Q: What does ωB97M(2) with measured sublimation enthalpies give for the reaction 1/2 [RuF5]2(g) + 5/2 N2H4(g) → Ru(s) + 5/2 NHNH(g) + 5 HF(g) (remark: the same calculation in ωB97M-V missed its lab check)?
A: The ΔH(298 K) of reaction is -1.64 eV.

Task: estimate the CCSD(T) with measured sublimation enthalpies result for the reaction Rh(cod)Cp(g) + 13/2 N2H4(g) → Rh(s) + 13 HCN(g) + 15 H2(g) (cod: 1,5-cyclooctadiene).
Answer: ΔH(298 K) of reaction 9.02 eV